DFT results

wurtzite gallium mononitride (space group P6_3mc, No. 186), (Sc_Ga + V_Ga) complex, net spin 1 μB at charge -2 and 0 μB at charge -3 by DFT (r2SCAN) (remark: such values missed their lab check) => Franck–Condon relaxation energy in charge state -2 after a vertical transition from charge state -3 0.35 eV, Huang-Rhys parameter for charge state -2, from the relaxed geometry of charge state -3 7.9, effective phonon energy ħΩ in charge state -2, along the -2/-3 configuration coordinate 33 meV, Franck–Condon relaxation energy in charge state -3 after a vertical transition from charge state -2 0.52 eV, Huang-Rhys parameter for charge state -3, from the relaxed geometry of charge state -2 11, effective phonon energy ħΩ in charge state -3, along the -2/-3 configuration coordinate 39 meV